Within r²SCAN+D4, GeSi4As in R-3m is found to have a density of 3.37 g/cm³ and an energy above competing phases of 33 meV/atom.
Bi2Ni5Co4S8 in C2/m was studied in r²SCAN+rVV10, where its bulk modulus equals 114 GPa.
Sr₃LaAlNb₄SiO₁₄ in P2₁ was studied in DD-RSH-CAM with spin-orbit coupling, where its calculated band gap equals 2.75 eV.
GdRu₂Si₂ in I4/mmm was studied in r2SCAN, where its volume equals 16.7 Å³/atom.
Within r²SCAN+rVV10, Y₈Bi₅Sn₃Te₂₄ in Cm is found to have an energy of formation of -0.92 eV/atom.
Hg7Be8SnTe16 in P-4 was studied in r²SCAN+rVV10, where its density equals 6.70 g/cm³, its energy above competing phases equals 54 meV/atom, its cohesive energy equals 2.76 eV/atom and its states at Fermi level equals 0.04 per eV per atom.
HfGaGe in Cmcm was studied in r2SCAN, where its density equals 10.08 g/cm³, its energy above competing phases equals 19 meV/atom, its cohesive energy equals 4.88 eV/atom and its states at Fermi level equals 0.36 per eV per atom.
Within TASK, Ta₂Fe₃AlSb in R3m is found to have a calculated excess of the least direct gap over the band gap in TASK of 0.00 eV.
Th₂SnO₅ in P2₁/m was studied in r2SCAN, where its volume equals 16.2 Å³/atom.
Within r2SCAN, Ba2PtAu2 in Amm2 is found to have a net moment of 0.00 μB/atom.
potassium bismuthate in Pnma was studied in BEEF-vdW, where its energy of formation equals -1.12 eV/atom.
TiWC₂ in I4₁/amd was studied in r2SCAN, where its energy of formation equals -0.50 eV/atom.
Within r2SCAN, K₂ZnCoO₄ in Pc is found to have a shear modulus of 20 GPa and a Young's modulus of 54 GPa.
Co₈Si₁₅As in F4̄3m (NM calculation) was studied in r2SCAN, where its volume equals 12.6 Å³/atom.
Within r²SCAN+rVV10, NbS3-I in P-1 is found to have a bulk modulus of 47 GPa.
K₆Ta₅V₅O₂₈ in Cm was studied in r2SCAN, where its density equals 5.05 g/cm³, its energy above competing phases equals 25 meV/atom and its cohesive energy equals 6.11 eV/atom.
Li6TeS2 in I4/mmm was studied in HSE06, where its volume equals 17.5 Å³/atom.
LiNbO3-type gallium ferrite in R3c was studied in r²SCAN+U, with faces that a learned potential relaxed and DFT didn't, where its formation energy of a 5 nm particle, from slabs that a learned potential relaxed and DFT didn't equals -1.781 eV per atom.
Within r2SCAN, IrBe₂Al in F4̄3m is found to have an energy of formation of -0.35 eV/atom.
Within r2SCAN, LaBiAl₂O₆ in Cmc2₁ is found to have an electrons' distance to the next band at their edge of 0.00 eV, a holes' least distance to the next band, among the states near their edge of 0.10 eV, a hole mass in the lightest direction of 1.40 mₑ, a hole mass in the heaviest direction of 3.96 mₑ, a distance from the holes' edge to the other spin's of 0.00 eV and a holes' distance to the next band at their edge of 0.33 eV.
Within r2SCAN, ordered Ta₁.₅Nb₀.₅Ni in Cmmm is found to have a net moment of 0.00 μB/atom.
a (101̄1)-oriented Ta₃SiC₂ surface in P6₃/mmc was studied in r2SCAN, where its surface energy equals 2.02 J/m2.
Within r²SCAN+rVV10, a (0001)-oriented Ca₂ThBrF₅ surface in R3̄m is found to have a surface energy of 0.12 J/m2.
Sr3Pr4O9 in P-3m1 was studied in HSE06 (remark: 4f levels left out), where its calculated least direct gap equals 5.21 eV.